Calculated properties

Zn₃PtIr₂La₃ [No. 189] by r2SCAN -> La quadrupolar asymmetry parameter ηQ 0.56, Ir-site Vzz 19.9 ×10²¹ V/m², Ir quadrupolar asymmetry parameter ηQ 0.00
Al₇Fe₅Y [No. 44] by r²SCAN + SOC -> MAE density 0.43 MJ/m³, MAE 0.10 meV per magnetic atom, anisotropy field Ba 1.7 T, hardness parameter κ 1.14, BH_max limit 83 kJ/m³
Au₂IrSr₈ [No. 12], 193Ir Mössbauer spectrum by r²SCAN+rVV10 -> ΔEQ(Ir) 0.68 mm/s, Ir-site Vzz 3.98 ×10²¹ V/m², Ir quadrupolar asymmetry parameter ηQ 0.84
OsV₇ [No. 139], 189Os Mössbauer spectrum by r2SCAN -> e²qQ for Os 1.02 mm/s, Os-site Vzz 1.43 ×10²¹ V/m², Os quadrupolar asymmetry parameter ηQ 0.00
V₂AlC–F-terminated diamond(001) interface by r2SCAN -> areal energy density of the interface -2.09 J m⁻²
Fe₁₀LaSi₂ [No. 71] by r²SCAN + SOC -> local orbital moment on La for spin quantisation along the c axis -0.012 μB, local orbital moment on Si for spin quantisation along the c axis -0.003 μB, μ_orb of La (spins ∥ b) -0.010 μB, μ_orb of Si (spins ∥ b) -0.002 μB
Mn₂LaGe₂ [No. 139] by r²SCAN + SOC -> local orbital moment on Mn for spin quantisation along the c axis 0.008 μB, Mn orbital moment for magnetization along the a axis 0.010 μB
ZrSr₆O₈ [No. 225], substitutional Cl impurity at the O site (ClO), Wyckoff 24e, fractional coordinates (0.21, 0, 0), defect formation energy minimized over allowed chemical potentials by r²SCAN with HSE06 band edges (remark: further charges may be stable) -> defect formation energy E^f for a mid-gap Fermi level -0.66 eV
Sr2IrIn2 [C2/m] by r2SCAN -> Ir-site Vzz -12.8 ×10²¹ V/m², Ir quadrupolar asymmetry parameter ηQ 0.00, modulus of the iridium nuclear quadrupole coupling e²Qq/h 252 MHz, highest pure quadrupole resonance frequency of iridium 126 MHz
Mo₂Sr₅N₇ [No. 2] by HSE06 + SOC -> intrinsic thermopower at 900 K with a scattering rate proportional to the density of states -1110 μV K⁻¹
orthorhombic Cu₃Sn(100)/SiO₂(100) [I4̄2d] by r²SCAN+rVV10 (remark: this method failed a lab check: work of separation) -> W_sep 0.49 J m⁻²
AuCu₃Sr₂ [No. 69] by r2SCAN -> Au-site Vzz 23.5 ×10²¹ V/m², Au quadrupolar asymmetry parameter ηQ 0.01, modulus of the gold nuclear quadrupole coupling e²Qq/h 310 MHz, highest pure quadrupole resonance frequency of gold 155 MHz
Pa₂Br₈Cl [No. 12] by r²SCAN+rVV10 -> magnitude of the Pa spin magnetic moment with spin-orbit coupling 0.41 μB, net spin magnetic moment including spin–orbit interaction 0.82 μB per formula unit
BiAsTeSe₂ [No. 160], holes by HSE06 + SOC -> Seebeck coefficient (1e+18 cm⁻³ doping, 900 K) -34 μV K⁻¹
Zn₁₁IrCa [No. 12], 193Ir Mössbauer spectrum by r2SCAN -> ΔEQ(Ir) -0.28 mm/s, Ir-site Vzz -1.73 ×10²¹ V/m², Ir quadrupolar asymmetry parameter ηQ 0.50
NbNiIrAl [I-4m2], 193Ir Mössbauer spectrum by r2SCAN -> ΔEQ(Ir) -1.10 mm/s, Ir-site Vzz -7.15 ×10²¹ V/m², Ir quadrupolar asymmetry parameter ηQ 0.00
ordered Ga₀.₇₅Al₀.₂₅Sb [No. 215], Sb antisite on the Al site (SbAl) by DD-RSH-CAM -> transition level ε(+/2+) measured from the VBM 0.50 eV, transition level ε(+/2+) measured down from the CBM 0.60 eV, transition level ε(0/+) measured from the VBM 0.79 eV, transition level ε(0/+) measured down from the CBM 0.30 eV
Sn₂Ir₃Ti₂ [No. 160] by r2SCAN -> spin-wave stiffness constant D 907 meV Å², exchange stiffness A 3.0 pJ/m
Hg₂Rb₂Te₂S [No. 12] by r²SCAN+rVV10 -> Hg-site Vzz 21.4 ×10²¹ V/m², Hg quadrupolar asymmetry parameter ηQ 0.12
Ir₂Sm₅O₁₂ [No. 12] by r²SCAN shifted to the HSE06 gap -> refractive index nb at 589 nm 0.40, refractive index n for 589 nm light polarised at 11° to the c axis 2.05, principal refractive index at 589 nm (28° from a) 2.28
AlFe₆V [No. 123] by r²SCAN + SOC -> MAE density 0.43 MJ/m³, MAE 0.037 meV per magnetic atom, anisotropy field Ba 0.70 T, hardness parameter κ 0.48, BH_max limit 473 kJ/m³
CaAs₂O₆ [No. 162], substitutional W impurity at the As site (WAs), growth conditions giving the lowest defect formation energy by r²SCAN with HSE06 band edges (remark: further charges may be stable) -> E_form at the VBM (q = +1) -1.89 eV, E_form at the VBM (q = 0) 1.89 eV
HfTi2 [P6/mmm] by r2SCAN (remark: The state that began with all its spins parallel has lost its moments, and lies 15 meV per spin above this order in r2SCAN, which is far less than parallel spins do in the model. So its spins don't follow the model, and none of these values can be relied on) -> Weiss temperature θW -178 K, speed of the fastest magnons 130 km/s
MnTiSb [No. 62] by r2SCAN -> T_Curie 759 K, magnetic ordering temperature in the mean-field approximation 1130 K, Weiss temperature θW 1130 K, spin-wave bandwidth 434 meV
RuCr₅V₆ [No. 71] by r²SCAN + SOC -> MAE density 0.012 MJ/m³, MAE 0.0010 meV per magnetic atom
Al₄AuY₅ [No. 123], 197Au Mössbauer spectrum by r2SCAN -> ΔEQ(Au) -0.34 mm/s, Au-site Vzz -3.24 ×10²¹ V/m², Au quadrupolar asymmetry parameter ηQ 0.00
ZnBa₂S₃ [No. 62], holes by HSE06 + SOC -> Seebeck coefficient (1e+21 cm⁻³ doping, 300 K) 46 μV K⁻¹
CsHg2AlSe4 [I222] by r²SCAN+rVV10 -> Hg-site Vzz -63.8 ×10²¹ V/m², Hg quadrupolar asymmetry parameter ηQ 0.03
cubic ZnSe(110) with a cubic CsPbF₃(110) overlayer by r²SCAN+rVV10 with HSE06 band edges (remark: this method missed its lab check) -> conduction-band edge of CsPbF₃ above that of ZnSe -0.07 eV
RhTiAs [No. 216], electrons in the conduction band by HSE06 + SOC -> peak thermoelectric power factor per relaxation time at room temperature 28 ×10¹⁰ W/(m K² s), peak thermoelectric power factor per relaxation time at 600 K 71 ×10¹⁰ W/(m K² s), peak thermoelectric power factor per relaxation time at 900 K 97 ×10¹⁰ W/(m K² s)
TiAgLaO₄ [No. 129], holes by HSE06 + SOC -> Seebeck coefficient (1e+18 cm⁻³ doping, 600 K) 785 μV K⁻¹, Seebeck coefficient (1e+19 cm⁻³ doping, 600 K) 587 μV K⁻¹, Seebeck coefficient (1e+20 cm⁻³ doping, 600 K) 390 μV K⁻¹, Seebeck coefficient (1e+21 cm⁻³ doping, 600 K) 202 μV K⁻¹
VS2 [R-3m] by r²SCAN + SOC -> local orbital moment on S for spin quantisation along the c axis 0.001 μB, S orbital moment for magnetization along the a axis 0.002 μB